Calculated properties

NdRhIn5 (P4/mmm)
functional: r2SCAN
density: 8.31 g/cm³
energy above competing phases: -28 meV/atom
states at Fermi level: 0.30 per eV per atom

Al2Pt5Zr (P4/mmm)
functional: r2SCAN
density: 15.19 g/cm³
energy above competing phases: 56 meV/atom
cohesive energy: 6.22 eV/atom
states at Fermi level: 0.38 per eV per atom